First-principles data

Calculations on the band of the Si-O stretch of OH bonded to Si (mixed with the bend of OH bonded to Si; motion of the slab's own bonds; the lower in wavenumber of 2 such; one mode per cell) at the reacting site before the step O-HfCl3* + Me2NNH2 → O-HfCl2(NHNMe2)* + HCl (earlier: HfCl4 binds at O-H and loses Cl as HCl) on α-cristobalite SiO2(101) with 4.9 single silanols per nm² (1.6 nm² cell) with DFT (PBEsol) (remark: such values missed their lab check in r2SCAN+rVV10) yield a harmonic vibrational wavenumber ν̃ of 879 cm-1.